Simulation summary

r²SCAN+rVV10 predicts that non-centrosymmetric orthorhombic HfO$_2$ (Pca2_1) with a cation-site Y fraction of 12.5%, a compensating O-site vacancy fraction of 3.12% and the dopants filling neighbouring cation sheets one at a time perpendicular to the a direction (fully relaxed Hf$_{28}$Y$_4$O$_{62}$ supercell) (remark: not checked against measurements) has a B$_H$ of 218 GPa and a shear modulus (Voigt–Reuss–Hill average) of 98 GPa.
HSE gives HfO$_2$:Er (Pca2₁, 12.5% cation-site substitution, 3.12% of O sites vacant for charge balance) (cell and ions relaxed to zero stress, single Hf$_{28}$Er$_4$O$_{62}$ SQS cell) (remark: not checked against measurements) a B$_H$ of 204 GPa and a shear modulus (Voigt–Reuss–Hill average) of 94 GPa.
r²SCAN predicts that Sn-doped polar orthorhombic (Pca2_1) HfO$_2$ with Sn on 3.12% of the cation sites and uncompensated vacancies on 3.12% of the O sites (cell and ions relaxed to zero stress, single Hf$_{31}$SnO$_{62}$ SQS cell) (remark: not checked against measurements) has a B$_H$ of 206 GPa and a shear modulus (Voigt–Reuss–Hill average) of 109 GPa.
LDA predicts that Zr-doped o-HfO$_2$ (Pca2₁) at 50% of the cation sites, with the dopants layered in successive adjacent cation planes perpendicular to a (fully relaxed Hf$_{16}$Zr$_{16}$O$_{64}$ supercell) (remark: not checked against measurements) has a B$_H$ of 232 GPa and a shear modulus (Voigt–Reuss–Hill average) of 116 GPa.
r²SCAN+rVV10 predicts that ZrO$_2$ in the tetragonal P42/nmc phase with 3.12% strontium and 3.12% tungsten substitution on the cation sublattice (cell and ions relaxed to zero stress, single Zr$_{30}$SrWO$_{64}$ SQS cell) (remark: not checked against measurements) has a B$_H$ of 174 GPa and a shear modulus (Voigt–Reuss–Hill average) of 63 GPa.
r²SCAN+rVV10 predicts that tetragonal (P42/nmc) HfO$_2$ co-doped with Gd on 12.5% and Ti on 6.25% of the cation sites, with compensating vacancies on 3.12% of the O sites (cell and ions relaxed to zero stress, single Hf$_{26}$Gd$_4$Ti$_2$O$_{62}$ SQS cell) (remark: not checked against measurements; the tetragonal cell is distorted, and is tetragonal only on average; nearer to cubic than to tetragonal) has a B$_H$ of 217 GPa and a shear modulus (Voigt–Reuss–Hill average) of 89 GPa.
r²SCAN+rVV10 gives tetragonal (P42/nmc) ZrO$_2$ co-doped with Al on 3.12% and Ga on 3.12% of the cation sites, with compensating vacancies on 1.56% of the O sites (cell and ions relaxed to zero stress, single Zr$_{30}$AlGaO$_{63}$ SQS cell) (remark: not checked against measurements) a B$_H$ of 183 GPa and a shear modulus (Voigt–Reuss–Hill average) of 61 GPa.
GGA-PBEsol gives polar orthorhombic (Pca21) ZrO2 with Te on 6.25% of the cation sites (stress-free, one quasi-random Zr30Te2O64 cell) (remark: not checked against measurements) a B$_H$ of 200 GPa and a shear modulus (Voigt–Reuss–Hill average) of 99 GPa.